When an adlayer of CHC on the Al termination of Ni2Al3(10-11) (cell cross-section 1.21 nm^2) is calculated with rev-vdW-DF2 (remark: not checked against measurements; at best metastable in rev-vdW-DF2), the average formation energy per adsorbed species at 7.4 per square nanometre, relative to CH4 and H2 in the gas phase is 3.39 eV and the average formation energy per adsorbed species at 8.3 per square nanometre, relative to CH4 and H2 in the gas phase is 3.51 eV.

We ran rev-vdW-DF2 on Ir(100) slab with a CH3C adsorbate layer (cell cross-section 1.19 nm^2) (remark: at best metastable in rev-vdW-DF2; a forced packing, past saturation) and found that its average formation energy per adsorbed species at 11.8 per square nanometre, relative to CH4 and H2 in the gas phase is 1.93 eV.

When an adlayer of atomic P on Al/Cu-terminated η2-CuAl(001) (axes b < c < a) (cell cross-section 1.23 nm^2) is calculated with rev-vdW-DF2 (remark: not checked against measurements; the surface itself rearranges; lies above a mixture of thinner and denser layers in rev-vdW-DF2), the average formation energy per adsorbed species at 7.3 per square nanometre, relative to PH3 and H2 in the gas phase is -0.76 eV and the average formation energy per adsorbed species at 8.1 per square nanometre, relative to PH3 and H2 in the gas phase is -0.67 eV.

When nitrogen adatom layer on the RuAl(110) surface exposing both aluminum and ruthenium (cell cross-section 1.01 nm^2) is calculated with optB88-vdW//rev-vdW-DF2 (remark: not checked against measurements; the surface itself rearranges; may be far too high, as forms that rebuild the surface were set aside), the adsorbate formation energy averaged over the layer, 14.8 nm⁻², with the chemical potential set by N2(g) is -0.17 eV and the adsorbate formation energy averaged over the layer, 15.8 nm⁻², with the chemical potential set by N2(g) is 0.64 eV.

When an adlayer of NiCp on Al-terminated NiAl(100) (cell cross-section 1.49 nm^2) is calculated with r2SCAN+rVV10//rev-vdW-DF2 (remark: not checked against measurements), the average formation energy per adsorbate at a coverage of 4.7 nm⁻², relative to bulk Ni and gas-phase CH4 and H2 is 5.36 eV.